Crystal & Symmetry & Method & Remark & Mixing energy relative to CdSc2O4 and ZnSc2O4 in the R3m structure [meV atom⁻¹] \\
\hline
ZnCdSc4O8 & R3m & PBE & doubtful: it includes the strain energy of another functional's geometry & 34.18 \\